First-principles data

NaMg4V3O12 in I-42d | r2SCAN | electron effective mass 12.00 m0
Hg3Se2F2 in I213, #199 | r2SCAN | electron effective mass 0.28 m0
AgScMo2O8 in P-3m1, #164 | r2SCAN | electron effective mass 2.20 m0
ordered AgInSe0.5S1.5 in C2, #5 | r²SCAN+rVV10 | electron effective mass 0.13 m0
Ag4(SeO4)I2 in Pna21, #33 | r2SCAN | electron effective mass 0.25 m0
Na3Y3US8 in R-3m, #166 | r2SCAN | electron effective mass 11.00 m0
ordered Li2Se0.8S0.2 in R-3m, #166 | r2SCAN | electron effective mass 0.38 m0
SrIrF6 in Fm-3m, #225 | r2SCAN | electron effective mass 6.00 m0
C5H10N2O in Cc, #9 | r²SCAN+rVV10 | electron effective mass 3.40 m0
RbK2CaI5 in Immm | r²SCAN+rVV10 | electron effective mass 0.40 m0
HgIF in P21/m, #11 | r²SCAN+rVV10 | electron effective mass 0.25 m0
C6H14O in C2/m | r²SCAN+rVV10 | electron effective mass 1.10 m0
C10H10Br2CdN2S2 in Fdd2 | r²SCAN+rVV10 | electron effective mass 5.20 m0
Sc4N2S3 in C2/m | r2SCAN | electron effective mass 1.20 m0
RbLiBi2Mo4O16 in C2/c | r2SCAN | electron effective mass 2.50 m0
Ra2AuInO4 in P4/mmm | r2SCAN | electron effective mass 0.28 m0
C13H24ClNO in P-1, #2 | r²SCAN+rVV10 | electron effective mass 23.00 m0
Sr2NBr (strontium nitride bromide) in P63/mmc, #194 | r²SCAN+rVV10 | electron effective mass 0.67 m0
Ca3MoO6 in P21/c, #14 | r2SCAN | electron effective mass 1.40 m0
CuMn5Br12 in C2/m, #12 | r²SCAN+U+rVV10 | electron effective mass 39.00 m0
TlCd3Cl7 in C2/m, #12 | r²SCAN+rVV10 | electron effective mass 0.65 m0
MgAlO(AsO4) in C2/c, #15 | r2SCAN | electron effective mass 0.45 m0
TlBaMoF6 in P-31c | r²SCAN+U | electron effective mass 0.80 m0
C17H14O in P-1 | r²SCAN+rVV10 | electron effective mass 11.00 m0
MnTi2GeO6 in R3, #146 | r²SCAN+U | electron effective mass 8.00 m0
Na2TlAsCl6 in R3 | r²SCAN+rVV10 | electron effective mass 2.00 m0
Tl5Nb2S4Br9 in Immm | r²SCAN+rVV10 | electron effective mass 2.90 m0
CuNb(PO4)2 in P21/m, #11 | r2SCAN | electron effective mass 7.50 m0
La3Zn3SbSi2O14 in P321, #150 | r2SCAN | electron effective mass 0.58 m0
Fr2NaAlP2 in Ibam, #72 | r²SCAN+rVV10 | electron effective mass 0.19 m0
K3YSb2Te6 in C2/m | r²SCAN+rVV10 | electron effective mass 0.46 m0
C3H6ClNO in P21/c, #14 | r²SCAN+rVV10 | electron effective mass 2.60 m0